trigonal Mg$_2$Ga$_2$SeS$_4$ (space group P$\bar{3}$m1) / r2SCAN+rVV10 / E$_{hull}$: 42 meV/atom / energy of cohesion: 3.91 eV atom⁻¹ / ρ: 3.54 g/cm^3
C15H16AlN3O (space group P-1) / r2SCAN+rVV10 / E$_{hull}$: 255 meV/atom / energy of cohesion: 4.94 eV atom⁻¹ / ρ: 1.42 g/cm^3
tetragonal NdGdZn$_2$As$_2$O$_2$ (space group P4mm) / r²SCAN (remark: 4f levels left out) / E$_{hull}$: 1 meV/atom / ρ: 7.08 g/cm^3 / net magnetisation (Nd-4f moments not included): 0.00 μB per formula unit
tetragonal C$_7$H$_4$CuNS$_2$ (space group I$\bar{4}$) / r2SCAN+rVV10 / E$_{hull}$: 215 meV/atom / energy of cohesion: 5.19 eV atom⁻¹ / ρ: 2.05 g/cm^3